Computed values

DFT-LDA gives wurtzite-type GaN with zinc substituted on 16.7% and silicon on 16.7% of the cation sites ((0001)-oriented film at -2% biaxial strain, single Ga₃₂Zn₈Si₈N₄₈ special quasirandom structure, monodomain) (remark: not checked against measurements) a piezoelectric stress coefficient e33 of 0.57 C m⁻², a piezoelectric stress coefficient e31 of -0.66 C m⁻², a piezoelectric stress coefficient e15 of -0.42 C m⁻² and an effective e31 of a clamped film of -0.81 C m⁻².
r2SCAN+rVV10 predicts that wurtzite Al₀.₆₇Sc₀.₃₃N doped with 16.7% La on the cation sites ((0001)-oriented film at +3% biaxial strain, single Al₂₄Sc₁₆La₈N₄₈ special quasirandom structure, monodomain) (remark: not checked against measurements) has a piezoelectric stress coefficient e33 of 2.64 C m⁻², a piezoelectric stress coefficient e31 of -0.57 C m⁻², a piezoelectric stress coefficient e15 of -0.29 C m⁻² and an effective e31 of a clamped film of -2.28 C m⁻².
r2SCAN+rVV10 predicts that Si-doped wurtzite AlN with Si on 6.25% of cation sites and charge-compensating vacancies on 2.08% of cation sites ((0001)-oriented film at -2% biaxial strain, single Al₄₄Si₃N₄₈ special quasirandom structure, monodomain) (remark: not checked against measurements) has a piezoelectric stress coefficient e33 of 1.18 C m⁻², a piezoelectric stress coefficient e31 of -0.70 C m⁻², a piezoelectric stress coefficient e15 of -0.47 C m⁻² and an effective e31 of a clamped film of -0.99 C m⁻².
DFT (PBEsol) predicts that wurtzite-type AlN with zinc substituted on 8.33% and zirconium on 8.33% of the cation sites ((0001)-oriented film at +2% biaxial strain, single Al₄₀Zn₄Zr₄N₄₈ special quasirandom structure, monodomain) (remark: not checked against measurements) has a piezoelectric stress coefficient e33 of 2.38 C m⁻², a piezoelectric stress coefficient e31 of -0.58 C m⁻², a piezoelectric stress coefficient e15 of -0.21 C m⁻² and an effective e31 of a clamped film of -1.68 C m⁻².
r2SCAN+rVV10 predicts that Pca2₁ Hf₀.₅Zr₀.₅O₂ with 9.38% Ce on the cation sites (zero stress, single Zr₁₅Hf₁₄Ce₃O₆₄ SQS, single domain, axis 1 ∥ long axis, axis 3 ∥ P (fluorite reference)) (remark: not checked against measurements) has a piezoelectric stress coefficient e33 of -1.65 C m⁻², a piezoelectric stress coefficient e31 of -1.52 C m⁻², a piezoelectric stress coefficient e32 of -1.59 C m⁻², a piezoelectric stress coefficient e15 of -0.19 C m⁻² and a piezoelectric stress coefficient e24 of 0.69 C m⁻².
r2SCAN+rVV10 gives wurtzite-type ZnO with lithium substituted on 8.33% and aluminum on 8.33% of the cation sites (single-domain, fully relaxed Zn₄₀Li₄Al₄O₄₈ supercell, one special quasi-random structure) (remark: not checked against measurements) a piezoelectric stress coefficient e33 of 1.28 C m⁻², a piezoelectric stress coefficient e31 of -0.68 C m⁻², a piezoelectric stress coefficient e15 of -0.50 C m⁻² and an effective e31 of a clamped film of -1.35 C m⁻².
DFT-LDA gives polar orthorhombic (Pca21) HfO2 with Si on 6.25% of the cation sites ((001) film at -3% biaxial strain, one quasi-random Hf30Si2O64 cell, single domain, axis 1 the long one and 3 along the polarization as counted from fluorite) (remark: not checked against measurements; functionals disagree widely) a piezoelectric stress coefficient e33 of -0.22 C m⁻².
DFT (PBEsol) predicts that w-ZnO:Mg with Mg at 50% of cation sites, filling adjacent (0001) cation layers successively (σ = 0, Zn₂₄Mg₂₄O₄₈ supercell, monodomain) (remark: not checked against measurements) has a piezoelectric stress coefficient e33 of 1.52 C m⁻², a piezoelectric stress coefficient e31 of -0.62 C m⁻², a piezoelectric stress coefficient e15 of -0.45 C m⁻² and an effective e31 of a clamped film of -1.48 C m⁻².
DFT (PBEsol) predicts that Pca2₁ Hf₀.₅Zr₀.₅O₂ with 6.25% Ce on the cation sites ((111) layer strained biaxially by +2%, random alloy modelled by a single Hf₁₅Zr₁₅Ce₂O₆₄ SQS, no domain walls, long axis as 1 and polarization direction as 3, fluorite taken as the nonpolar reference) (remark: not checked against measurements) has a piezoelectric stress coefficient e33 of -1.44 C m⁻², a piezoelectric stress coefficient e31 of -2.31 C m⁻², a piezoelectric stress coefficient e32 of -1.79 C m⁻², a piezoelectric stress coefficient e15 of -0.36 C m⁻² and a piezoelectric stress coefficient e24 of 0.74 C m⁻².
DFT-LDA predicts that polar o-ZrO₂ with 6.25% of the cations replaced by Sm and 1.56% of the O sites left vacant as compensation (zero stress, single Zr₃₀Sm₂O₆₃ SQS, single domain, axis 1 ∥ long axis, axis 3 ∥ P (fluorite reference)) (remark: not checked against measurements) has a piezoelectric stress coefficient e33 of -1.81 C m⁻², a piezoelectric stress coefficient e31 of -0.88 C m⁻², a piezoelectric stress coefficient e32 of -1.70 C m⁻², a piezoelectric stress coefficient e15 of -0.11 C m⁻² and a piezoelectric stress coefficient e24 of 0.77 C m⁻².
r2SCAN+rVV10 gives wurtzite-type AlN with calcium substituted on 8.33% and hafnium on 8.33% of the cation sites ((0001)-oriented film at -3% biaxial strain, single Al₄₀Ca₄Hf₄N₄₈ special quasirandom structure, monodomain) (remark: not checked against measurements) a piezoelectric stress coefficient e33 of 1.06 C m⁻², a piezoelectric stress coefficient e31 of -0.75 C m⁻², a piezoelectric stress coefficient e15 of -0.59 C m⁻² and an effective e31 of a clamped film of -1.11 C m⁻².
r2SCAN meta-GGA gives Pca2₁ ZrO₂ with 12.5% Ti on the cation sites ((001) layer strained biaxially by -2%, random alloy modelled by a single Zr₂₈Ti₄O₆₄ SQS, no domain walls, long axis as 1 and polarization direction as 3, fluorite taken as the nonpolar reference) (remark: not checked against measurements) a piezoelectric stress coefficient e33 of -1.44 C m⁻², a piezoelectric stress coefficient e31 of -2.70 C m⁻², a piezoelectric stress coefficient e32 of -2.83 C m⁻², a piezoelectric stress coefficient e15 of -0.38 C m⁻² and a piezoelectric stress coefficient e24 of 0.89 C m⁻².
DFT-LDA predicts that polar o-ZrO₂ with 6.25% of the cations replaced by Mn and 3.12% of the O sites left vacant as compensation (zero stress, single Zr₃₀Mn₂O₆₂ SQS, single domain, axis 1 ∥ long axis, axis 3 ∥ P (fluorite reference)) (remark: not checked against measurements) has a piezoelectric stress coefficient e33 of -1.50 C m⁻², a piezoelectric stress coefficient e31 of -0.93 C m⁻², a piezoelectric stress coefficient e32 of -1.64 C m⁻², a piezoelectric stress coefficient e15 of -0.11 C m⁻² and a piezoelectric stress coefficient e24 of 0.69 C m⁻².
DFT (PBEsol) gives wurtzite GaN doped with 16.7% In on the cation sites ((0001)-oriented film at +3% biaxial strain, single Ga₄₀In₈N₄₈ special quasirandom structure, monodomain) (remark: not checked against measurements) a piezoelectric stress coefficient e33 of 1.23 C m⁻², a piezoelectric stress coefficient e31 of -0.19 C m⁻², a piezoelectric stress coefficient e15 of -0.16 C m⁻² and an effective e31 of a clamped film of -0.54 C m⁻².
HSE06 hybrid DFT predicts that wurtzite-type AlN with magnesium substituted on 4.17% and tin on 4.17% of the cation sites (single-domain, fully relaxed Al₄₄Mg₂Sn₂N₄₈ supercell, one special quasi-random structure) (remark: not checked against measurements) has a piezoelectric stress coefficient e33 of 1.55 C m⁻², a piezoelectric stress coefficient e31 of -0.61 C m⁻², a piezoelectric stress coefficient e15 of -0.34 C m⁻² and an effective e31 of a clamped film of -1.08 C m⁻².
r2SCAN+rVV10 gives wurtzite ZnO with Mg on 16.7% of the cation sites ((0001) film at 0% biaxial strain, one quasi-random Zn40Mg8O48 cell, single domain) (remark: not checked against measurements) a piezoelectric stress coefficient e33 of 1.37 C m⁻², a piezoelectric stress coefficient e31 of -0.66 C m⁻², a piezoelectric stress coefficient e15 of -0.51 C m⁻² and an effective e31 of a clamped film of -1.41 C m⁻².